Computed values

| formula | method | Al-Br distance in the transition state (breaking bond) [Å] | magnitude of the transition state's imaginary frequency (rigid slab) [cm-1] | net Bader charge on the adsorbate in the transition state [e] | zero-point correction to the forward barrier [eV] |
|---|---|---|---|---|---|
| surface reaction AlBr2* → AlBr* + Br* on aluminum-terminated D023-ZrAl3(110) | rev-vdW-DF2 | 3.03 | 58 | -0.88 | -0.01 |